Computed values

Ni(CH2CHCH2)Cp adsorbed on Ni-terminated δ-Ni2Si(100) (axes b < a < c) precovered with 3.8 Cl per nm², supercell area of 1.05 nm²; rev-vdW-DF2; shortest bond from adsorbate Ni to surface Si 2.34 Å; shortest bond from adsorbate Ni to surface Ni 2.62 Å; shortest bond from adsorbate C to surface Ni 2.05 Å; longest C-C bond length within the adsorbate 1.47 Å; longest Ni-C bond length within the adsorbate 2.20 Å